First-principles data

GGA-PBE run on Li2CdPb (Fm-3m) finished: mean density of states in a window of roughly ±0.2 eV centred on EF = 0.324 states/eV per atom
GGA-PBEsol run on orthorhombic SrCaVMnO6 (Pmmm, #47) (remark: doubtful) finished: average volume per atom = 11 Å³/atom
PET-MAD-S 1.6+D3(BJ) (machine-learned potential) run on hexagonal MoWS2Se2 (P-6m2, #187), (0001)-plane biaxial strain: +0.75% finished: strain energy = 1.965 meV atom⁻¹, average in-plane stress (tensile positive) = 2.072 GPa
rev-vdW-DF2 run on rhombohedral Sn3Ge2 (R-3m, #166) (remark: doubtful: it includes the strain energy of another functional's geometry) finished: formation energy from the elements = 0.1 eV per atom